DFT results

We ran r2SCAN meta-GGA on Mg2RuH6 (C2/m, #12) and found that its decomposition energy (negative if stable) is -95 meV per atom. When Rb2(NO2)Cl (Amm2, #38) is calculated with DD-r²SCANH with spin-orbit coupling, the calculated Eg is 7.35 eV. When CrSeI (Pmmn) is calculated with r²SCAN+rVV10, averaged at 300 K, the average hole effective mass is 0.31 m₀. We ran r2SCAN meta-GGA on Na4Zn3Ni9O16 (P-1, #2) and found that its volumetric heat capacity at 298 K in the harmonic approximation (r2SCAN) is 3.51 MJ/(m³·K). We ran r2SCAN meta-GGA on MgAuGe (F-43m, #216) and found that its principal plasma energy ratio ħω_p,mid/ħω_p,max is 1. We ran GW (G0W0 from r²SCAN) on cesium zinc borate fluoride (CsZn2(BO3)F2) (R32, #155) (start: r²SCAN) and found that its calculated Eg is 7.00 eV. When Ba2ZrSi2O8 (P4bm, #100) is calculated with DFT (PBEsol), the calculated Eg is 4.38 eV. We ran r2SCAN meta-GGA on BaZn2Sn2 (P4/nmm, #129) and found that its phonon-limited resistivity at 300 K along the most conductive direction (r2SCAN) is 15.50 μΩ-cm, its r2SCAN electrical resistivity anisotropy ratio (max/min) is 7.35, its phonon-limited resistivity at 77 K from the Ziman formula (r2SCAN) is 4.59 μΩ-cm, its temperature coefficient of resistivity (TCR) due to electron-phonon scattering at 300 K, calculated with r2SCAN is 0.344 % per K, its Drude relaxation time at 300 K (r2SCAN) is 10.2 fs and its unscreened plasma frequency ωp from the r²SCAN functional is 4.69 eV. When anti-Ruddlesden–Popper Ba4As2O (I4/mmm) is calculated with r²SCAN+rVV10, the mass density is 5.23 g/cm3, the decomposition energy (negative if stable) is -26 meV per atom and the cohesive energy (E_coh) is 4.36 eV per atom. When 1T-hafnium(IV) selenide is calculated with r²SCAN+D4, the lowest directional κL at 300 K (r2SCAN+vdW) is 1.55 W/mK, the r2SCAN Boltzmann-equation mean phonon linewidth relative to frequency at 300 K is 2.9 %, the κL,max/κL,min at 300 K (r2SCAN, BTE) is 7.43, the phonon mean free path at which the normalized cumulative κL reaches 0.5 (BTE with r2SCAN, T = 300 K) is 69.9 nm, the isotopically pure average lattice thermal conductivity at 300 K (r2SCAN, BTE) is 8.25 W/mK and the largest eigenvalue of κ_lat (r2SCAN, phonon BTE, T = 300 K) is 11.50 W/mK. When LuOsB4 (Cmmm, #65) is calculated with r2SCAN meta-GGA, the mass density is 11.43 g/cm3, the decomposition energy (negative if stable) is 7 meV per atom, the cohesive energy (E_coh) is 6.83 eV per atom and the electronic density of states at the Fermi level N(EF) is 0.16 per eV per atom. We ran PBE0 on Li2BAsO4 (Cc, #9) and found that its bandgap calculated with the PBE0 hybrid functional is 6.42 eV. We ran r²SCAN, of the electrons alone, at long wavelengths on magnesium aluminium oxide spinel (Fd-3m, #227) and found that its n is 1.700 and its optical birefringence is 0.000. Experimentally, it has a refractive index of 1.719 (spinel, at 589 nm, natural mineral). We ran perturbation theory (r²SCAN) on BeICl (Cmmm, #65) (temperature: 300, bands: hse06, carriers: holes, doping: 19) and found that its electronic contribution to the dielectric constant as entered in AMSET is 3.3. When B1 lutetium monoselenide is calculated with r2SCAN meta-GGA, the net spin moment is 0.00 μB/atom. We ran r2SCAN meta-GGA on PbCl2-type thorium disulphide and found that its reflectivity at 58.4 nm (TDDFT) is 9.5 %, its reflectivity at 30.4 nm (TDDFT) is 1.03 %, its inverse absorption coefficient α⁻¹ at 58.4 nm from time-dependent density functional theory is 10.5 nm, its inverse absorption coefficient α⁻¹ at 30.4 nm from time-dependent density functional theory is 42.2 nm and its 1/e absorption depth at 30.4 nm normalised to that at 58.4 nm is 4.0.